{"compound": "NaLiHgF6", "space_group": "P312", "method": "HSE06", "wavenumber of the lowest-lying optical phonon at the Brillouin zone centre (negative if imaginary) [cm^-1]": -759.4}
{"compound": "AgIr7", "space_group": "P4/mmm, no. 123", "method": "PET-OMat-S (machine-learned potential)", "wavenumber of the lowest-lying optical phonon at the Brillouin zone centre (negative if imaginary) [cm^-1]": 49.46}
{"compound": "zinc-blende InP", "space_group": "F-43m", "system": "+2.4% shear strain between [110] and [001]", "method": "r2SCAN", "wavenumber of the lowest-lying optical phonon at the Brillouin zone centre (negative if imaginary) [cm^-1]": 293.4}
{"compound": "KRhF6", "space_group": "R-3", "system": "at 5 GPa", "method": "r2SCAN", "wavenumber of the lowest-lying optical phonon at the Brillouin zone centre (negative if imaginary) [cm^-1]": -385.4}
{"compound": "TaRhSn", "space_group": "F-43m, no. 216", "method": "PET-MAD-S 1.6+D3(BJ) (machine-learned potential)", "wavenumber of the lowest-lying optical phonon at the Brillouin zone centre (negative if imaginary) [cm^-1]": 168.5, "mean phonon thermal conductivity κph at a temperature of 300 K [W m⁻¹ K⁻¹]": 21.43, "direction-averaged lattice contribution to the thermal conductivity at 300 K with every element isotopically pure [W m⁻¹ K⁻¹]": 21.83}
{"compound": "Cs2KAgF6", "space_group": "Fm-3m", "method": "HSEsol", "remark": "doubtful: a missing or small moment may come from starting with too little spin, or none", "wavenumber of the lowest-lying optical phonon at the Brillouin zone centre (negative if imaginary) [cm^-1]": -2189}
{"compound": "Na2LiSbSe4", "space_group": "I-4, no. 82", "method": "PBEsol", "remark": "doubtful: it relaxed to a cell whose proportions differ from the given one's by over 8%", "wavenumber of the lowest-lying optical phonon at the Brillouin zone centre (negative if imaginary) [cm^-1]": 31.59, "⟨ε∞⟩": 6.073, "long-wavelength index of refraction (isotropic average)": 2.464}
{"compound": "Cd4HgZnTe6", "space_group": "P3m1, no. 156", "method": "HSE06", "wavenumber of the lowest-lying optical phonon at the Brillouin zone centre (negative if imaginary) [cm^-1]": 18.37}
{"compound": "ordered BCl1.5I1.5", "space_group": "P-6, no. 174", "method": "optPBE-vdW", "wavenumber of the lowest-lying optical phonon at the Brillouin zone centre (negative if imaginary) [cm^-1]": 30.25}
{"compound": "NaYOsH6", "space_group": "F-43m, no. 216", "system": "external pressure of 12 GPa", "method": "PBEsol", "wavenumber of the lowest-lying optical phonon at the Brillouin zone centre (negative if imaginary) [cm^-1]": 196.4, "⟨ε∞⟩": 5.729, "long-wavelength index of refraction (isotropic average)": 2.394, "optical birefringence (extraordinary minus ordinary)": 0.000}
{"compound": "CsKNaSb", "space_group": "P-3m1, no. 164", "system": "uniaxial [11-20] strain of -4.5%, laterally clamped", "method": "r2SCAN", "wavenumber of the lowest-lying optical phonon at the Brillouin zone centre (negative if imaginary) [cm^-1]": 36.40}
{"compound": "Ba2ScO3", "space_group": "Immm", "system": "+1.5% uniaxial strain along [001]", "method": "HISS", "wavenumber of the lowest-lying optical phonon at the Brillouin zone centre (negative if imaginary) [cm^-1]": 84.34}
{"compound": "TiTaO4", "space_group": "I41md, no. 109", "method": "SevenNet-l3i5 (machine-learned potential)", "wavenumber of the lowest-lying optical phonon at the Brillouin zone centre (negative if imaginary) [cm^-1]": 86.64}
{"compound": "B4P3N", "space_group": "Imm2", "system": "+3% biaxial strain in the (010) plane, other dimensions held", "method": "GFN1-xTB (tight binding)", "wavenumber of the lowest-lying optical phonon at the Brillouin zone centre (negative if imaginary) [cm^-1]": -158.3}
{"compound": "SnSi6C", "space_group": "P3m1, no. 156", "method": "r2SCAN", "wavenumber of the lowest-lying optical phonon at the Brillouin zone centre (negative if imaginary) [cm^-1]": 54.05}
{"compound": "PbSi3C3Sn", "space_group": "Pm, no. 6", "system": "-1% biaxial strain parallel to (001)", "method": "PBEsol", "wavenumber of the lowest-lying optical phonon at the Brillouin zone centre (negative if imaginary) [cm^-1]": 67.46}
{"compound": "CrP", "space_group": "Cmcm, no. 63", "method": "PBEsol", "wavenumber of the lowest-lying optical phonon at the Brillouin zone centre (negative if imaginary) [cm^-1]": 144.1}
{"compound": "Zn5Cu3", "space_group": "P4/mmm, no. 123", "method": "PET-OMAD-S (machine-learned potential)", "remark": "doubtful: it relaxed to a cell whose proportions differ from the given one's by over 8%", "wavenumber of the lowest-lying optical phonon at the Brillouin zone centre (negative if imaginary) [cm^-1]": 63.25}
{"compound": "Cs2PdS2", "space_group": "Immm", "method": "PBEsol", "wavenumber of the lowest-lying optical phonon at the Brillouin zone centre (negative if imaginary) [cm^-1]": 47.50, "⟨ε∞⟩": 6.165, "mean phonon thermal conductivity κph at a temperature of 300 K [W m⁻¹ K⁻¹]": 3.037, "direction-averaged lattice contribution to the thermal conductivity at 300 K with every element isotopically pure [W m⁻¹ K⁻¹]": 3.062, "long-wavelength index of refraction (isotropic average)": 2.483}
{"compound": "ordered In0.5Al0.5P", "space_group": "P-4m2, no. 115", "system": "+3% biaxial strain parallel to (001)", "method": "r2SCAN", "wavenumber of the lowest-lying optical phonon at the Brillouin zone centre (negative if imaginary) [cm^-1]": 111.8, "mean phonon thermal conductivity κph at a temperature of 300 K [W m⁻¹ K⁻¹]": 35.35, "phonon thermal conductivity perpendicular to the c-axis at 300 K [W m⁻¹ K⁻¹]": 40.85, "c-axis lattice thermal conductivity at 300 K [W m⁻¹ K⁻¹]": 24.35, "direction-averaged lattice contribution to the thermal conductivity at 300 K with every element isotopically pure [W m⁻¹ K⁻¹]": 35.44}
{"compound": "BeGaB", "space_group": "F-43m, no. 216", "method": "PBEsol", "wavenumber of the lowest-lying optical phonon at the Brillouin zone centre (negative if imaginary) [cm^-1]": 396.0}
{"compound": "ScRuCo2C", "space_group": "P4/mmm", "method": "HSE06", "remark": "doubtful", "wavenumber of the lowest-lying optical phonon at the Brillouin zone centre (negative if imaginary) [cm^-1]": 159.7}
{"compound": "ordered In0.2Ga0.8As0.4Sb0.6", "space_group": "R3m, no. 160", "system": "uniaxial [0001] strain of -1.5%", "method": "PBEsol", "wavenumber of the lowest-lying optical phonon at the Brillouin zone centre (negative if imaginary) [cm^-1]": 31.21}
{"compound": "ordered Ca2PI0.5Br0.5", "space_group": "P2/m, no. 10", "method": "r2SCAN", "wavenumber of the lowest-lying optical phonon at the Brillouin zone centre (negative if imaginary) [cm^-1]": 56.91}
{"compound": "ordered In0.25Al0.75P0.75Sb0.25", "space_group": "Pmm2, no. 25", "system": "+1.5% biaxial strain parallel to (001)", "method": "r2SCAN", "wavenumber of the lowest-lying optical phonon at the Brillouin zone centre (negative if imaginary) [cm^-1]": 68.40}
{"compound": "Sc3TiAu4", "space_group": "P4/mmm", "method": "PBEsol", "wavenumber of the lowest-lying optical phonon at the Brillouin zone centre (negative if imaginary) [cm^-1]": 44.60}
{"compound": "WGe2", "space_group": "I4/mmm, no. 139", "method": "r2SCAN", "wavenumber of the lowest-lying optical phonon at the Brillouin zone centre (negative if imaginary) [cm^-1]": 168.0}
{"compound": "CaIrB", "space_group": "P-6m2, no. 187", "method": "PET-OMat-S (machine-learned potential)", "wavenumber of the lowest-lying optical phonon at the Brillouin zone centre (negative if imaginary) [cm^-1]": 121.6}
{"compound": "ordered Sn0.5Ge0.5Se2", "space_group": "C2/m, no. 12", "system": "+1.5% biaxial strain parallel to (100)", "method": "optB88-vdW", "wavenumber of the lowest-lying optical phonon at the Brillouin zone centre (negative if imaginary) [cm^-1]": 56.99}
{"compound": "Rb2Na2ZrS3Se", "space_group": "P1, no. 1", "method": "PBEsol", "wavenumber of the lowest-lying optical phonon at the Brillouin zone centre (negative if imaginary) [cm^-1]": 43.15, "⟨ε∞⟩": 3.170, "long-wavelength index of refraction (isotropic average)": 1.780}
{"compound": "RbNa2H3", "space_group": "Immm, no. 71", "method": "LDA", "wavenumber of the lowest-lying optical phonon at the Brillouin zone centre (negative if imaginary) [cm^-1]": 79.39, "⟨ε∞⟩": 3.228, "long-wavelength index of refraction (isotropic average)": 1.797}
{"compound": "ordered Al0.25In0.75Te", "space_group": "Pm-3m, no. 221", "method": "PET-OMat-S (machine-learned potential)", "wavenumber of the lowest-lying optical phonon at the Brillouin zone centre (negative if imaginary) [cm^-1]": 17.13}